First-principles data

r²SCAN's bands fitted to HSE06's (with spin-orbit coupling) run on CdCu₂GeTe₂Se₂ (space group Fmm2), temperature: 600, bands: hse06, doping: 19 finished: bandgap of the input band structure (HSE06 with spin-orbit coupling, negative if the bands overlap) = 0.51 eV